First-principles data

Compound	Case	Method	Remark	log10 of the uptake rate ratio of W(110) to SiO₂ at 150 °C	log10 of the uptake rate ratio of W(110) to SiO₂ at 250 °C
clean W(110) vs. amorphous SiO₂ with 4.1 OH/nm²	initial uptake of (cyclopentadienyl)tris(dimethylamido)hafnium after the inhibitor trichloro(propyl)silane (100 Pa; a full layer wherever it stays), p_precursor = 10 Pa	transition-state theory on r2SCAN+rVV10 (no better than guessing on published processes)	this method missed its lab check on sticking probabilities; first steps on ideal surfaces, not a film's selectivity; one patch of a glass that a learned potential made; the slab has a lower form; this approach missed its lab check on selectivity; uptake on W(110) is rough	-4.5	-5.7